Calculations on thermal ALD of Mo on Mo(110) using Mo(C6H6)2 and CH3OH (doses: 10 Pa for 2 s then 100 Pa for 10 s, with 5 s purges) with a mean-field microkinetic model on rev-vdW-DF2 (worse than guessing on published processes) (remark: this model missed its lab check; the model has no sink for the precursor's carbon, so any that stays limits growth; saturation is unsure, as dense layers rebuild the surface; no growth of Mo, with solid C favoured; that may be false, as this functional puts deposition too far uphill) yield a net Mo GPC at 100 °C of 0.00 atoms/nm².
With a mean-field microkinetic model on r²SCAN+rVV10//rev-vdW-DF2 (worse than guessing on published processes), we obtain for a thermal ALD process for MoSi2 with a MoO2Cl2 dose, then a SiH3N(CH3)2 dose, on Mo/Si-terminated tetragonal MoSi2(110) (doses: 10 Pa for 2 s then 100 Pa for 10 s, with 5 s purges) (remark: this model missed its lab check; some by-products' volatility is assumed; no growth of MoSi2, with solid SiO2 favoured; that may be false, as this functional puts deposition too far uphill; not yet steady) a net Mo GPC at 200 °C of 0.012 atoms/nm², a net Si GPC at 200 °C of 0.023 atoms/nm², a net Mo GPC at 300 °C of 0.00 atoms/nm² and a net Si GPC at 300 °C of 0.00 atoms/nm².